Simulation summary

With HSE06, we obtain for a (010) slab of Ca2Pt2Cd (thickness of about 9 Å, with substitution of the outermost Pt by Au) an electron work function of 3.76 eV.

Calculations on a (100) slab of HfNbPd [#129] (d_slab = 8.5 Å) with r2SCAN+D3(BJ)-ATM+SOC yield an electron work function of 3.63 eV.

Calculations on a (100) slab of Ir3Ni (thickness of about 8 Å, with substitution of the outermost Ir by Ru) with r2SCAN yield an electron work function of 5.04 eV.

With PBEsol, we obtain for a (001) slab of AgAl3 [#129] (d_slab = 15.8 Å) an electron work function of 4.73 eV.

Calculations on a (001) slab of Y5InTe4 (≈9-Å-thick layer, indices in the ordered crystal's lattice basis) with HSE06 yield an electron work function of 3.13 eV.

With GAM, we obtain for the (10-10) surface of WCo5 [P-62m] (7.5 Å film) (remark: doubtful) an electron work function of 4.25 eV.

With r2SCAN, we obtain for a (100) slab of CoPt3Ni2 [#12] (d_slab = 12.9 Å) an electron work function of 4.99 eV.

Calculations on a (10-10) slab of Ti3Ir2NiGa3 [#189] (d_slab = 12.3 Å) with PBEsol yield an electron work function of 4.44 eV.

Calculations on a (11-20) slab of VCoSi [#186] (d_slab = 7.7 Å) with rVV10 yield an electron work function of 4.94 eV.

With optPBE-vdW, we obtain for a (110) slab of LaTa2Fe3 [#123] (d_slab = 4.3 Å) an electron work function of 3.58 eV.

Calculations on a (100) slab of HfRhSi [#62] (d_slab = 12.9 Å) with LDA yield an electron work function of 3.45 eV.

With MVS, we obtain for a (11-20) slab of Ca2RhAl [#160] (d_slab = 8.4 Å) an electron work function of 3.09 eV.

Calculations on a (11-20) slab of TaTi2C3 [#164] (d_slab = 9.2 Å) with HSEsol yield an electron work function of 4.00 eV.

With r2SCAN, we obtain for a (010) slab of Mn5Ga6 [#71] (d_slab = 9.2 Å) an electron work function of 4.19 eV.

With LDA+SOC, we obtain for a (001) slab of Sc3Zr2Co2 (slab thickness of about 15 Å, indexed in the ordered cell, Sc atoms nearest the surface replaced with Y) an electron work function of 2.80 eV.

With r2SCAN, we obtain for a (110) slab of LaYInGa [#216] (d_slab = 7.9 Å) an electron work function of 3.52 eV.

With r2SCAN+SOC, we obtain for the (100) surface of TiRhSi [Pnma] (12.4 Å film) an electron work function of 3.37 eV.

With LDA, we obtain for a (110) slab of CaSc4Pd5 [#123] (d_slab = 4.7 Å) an electron work function of 2.99 eV.

With vdW-DF3-opt2, we obtain for a (110) slab of Hf2ZrC3 [#139] (d_slab = 6.9 Å) an electron work function of 4.11 eV.

Calculations on a (110) slab of CoNiCu3 [#107] (d_slab = 3.5 Å) with r2SCAN yield an electron work function of 4.76 eV.

With HSE06, we obtain for the (0001) surface of Sc4HfAl2 [R-3m] (21.8 Å film) an electron work function of 3.00 eV.

Calculations on a (100) slab of LaRuPdSi2 [#119] (d_slab = 10.3 Å) with r2SCAN+SOC yield an electron work function of 4.01 eV.

With r2SCAN, we obtain for a (101) slab of HfTi2Al4 [#139] (d_slab = 8.3 Å) an electron work function of 4.44 eV.

Calculations on an isolated sheet of Ti2PS2 [#166] (3 ML) with rVV10 yield an electron work function of 5.74 eV.

Calculations on the (001) surface of Pt4Ag [C2/m] (12.0 Å film) with vdW-DF-cx yield an electron work function of 5.82 eV.

Calculations on the (010) surface of TaNbMo2 [Cmm2] (9.2 Å film) with r2SCAN yield an electron work function of 4.64 eV.

With mBEEF, we obtain for the (10-10) surface of IrAl6Si2 [P-62m] (5.8 Å film) an electron work function of 4.27 eV.

Calculations on the (110) surface of ZrPdIn2 [Cmcm] (8.1 Å film) with r2SCAN+rVV10 yield an electron work function of 3.52 eV.

Calculations on a (100) slab of Sc2Pd2Sn [#127] (d_slab = 3.7 Å) with rev-vdW-DF2 yield an electron work function of 4.28 eV.

With PBEsol, we obtain for the (11-20) surface of Rh3NiGa2 [P-3m1] (8.4 Å film) an electron work function of 4.93 eV.

Calculations on a (001) slab of Pt2Au3Ag2 [#12] (d_slab = 17.0 Å) with HSE03 yield an electron work function of 4.74 eV.

Calculations on a (100) slab of Zr2PtSi2 [#127] (d_slab = 9.5 Å) with PBEsol yield an electron work function of 3.64 eV.